ClO2F7 (C2)
functional: DFT-HSE06
computed band-gap energy: 5.24 eV

NaAsTe2 (P21)
functional: GW (G0W0@r2SCAN)
computed band-gap energy: 1.52 eV